{"formula": "3R-molybdenum disulphide", "sg": "R3m", "case": "substitutional Gd on the Mo site (Gd_Mo)", "xc": "r2SCAN+rVV10", "Bader charge on Gd for defect charge state q = -1 [e]": 1.62, "Bader charge on Gd for defect charge state q = -2 [e]": 1.59, "Bader charge on Gd for defect charge state q = -3 [e]": 1.56}